We ran r2SCAN on Cd1 Co2 Ge1 [Fm-3m, No. 225] and found that its heat of formation is 0.28 eV/atom.